First-principles data

r2SCAN and r2SCAN+rVV10 predicts that In₄AsP₃ [Amm2] has an ε(0) of 13.2. r²SCAN gives BaYInO₄ [P2₁/c] an ε(0) of 17.2.